DFT results

We ran G0W0 with the Bethe-Salpeter equation (from r2SCAN) on O7P2Sn (R-3) and found that its lowest G₀W₀-BSE excitation energy at Q = 0 is 7.21 eV and its calculated exciton binding energy included in the optical gap is 1.12 eV.

We ran r²SCAN on OsPTi (P-62m) and found that its crystallographic density Dx is 10.77 g/cm³, its E_compound − E_competing phases is 19 meV atom⁻¹, its cohesive energy is 6.31 eV per atom and its DOS at EF is 0.80 per eV per atom.

We ran full matrix elements in PBEsol, on HSE06's bands on P2SrZn2 (P-3m1) (carriers: both) and found that its electron mobility μe (full matrix elements) is 130 cm²/Vs and its full-matrix-element hole mobility is 170 cm²/Vs.

When Cs3Pt2AuGe2 (Cmcm) is calculated with r2SCAN+rVV10, the magnetization M is 0.00 μB/atom.